DFT results

tetragonal RuNiSi4 (space group P4/mmm, tetragonal) by PBE -> density of states within about 0.2 eV of the Fermi energy 0.341 states/eV per atom
orthorhombic GeSiSb2Cl2 (space group Pmm2, orthorhombic) by r2SCAN+D3(BJ) -> crystal density 3.901 g/cm3, avg. NN distance rNN 2.441 angstrom, a 3.893 angstrom, lattice parameter b 3.958 angstrom, c-axis length 11.47 angstrom, average of the 2 shortest interatomic distances from the Sb site 2.570 angstrom
Fe9PtSn2 (space group Cmmm), +1.2% uniaxial strain along [100] by PBEsol -> magnetic moment 1.77 μB/atom
Nb4AlC3 MAX phase, -2.25% (11-20) biaxial strain by PET-OMAD-S (machine-learned potential) -> strain energy per atom 15.78 meV/atom, average of the two in-plane principal stresses (tension taken as positive) -9.024 GPa
spinel CuCo2S4 by PBEsol -> lowest Γ-point phonon frequency excluding acoustic modes (imaginary reported as negative) 139.3 cm^-1
tetragonal Sr2ZrSnO6 (space group I4/m, tetragonal) by PBEsol -> electron effective mass 0.51 mₑ
trigonal ordered Ge0.5Si0.5O2 (space group P321, trigonal), -2% (0001) biaxial strain by rigid-ion Morse (force field) -> strain energy per atom 5.913 meV/atom, average of the two in-plane principal stresses (tension taken as positive) -2.370 GPa
orthorhombic AgCuO (space group Cmme, orthorhombic) by revTPSS -> calculated band-gap energy 0.31 eV